DFT results

r²SCAN predicts that interstitial N in alpha-Ga2O3 (R-3c) (remark: the spin is unsure; a lower state may be missing) has a local moment on the N atom (charge 0, in its PAW sphere) of 0.34 μB.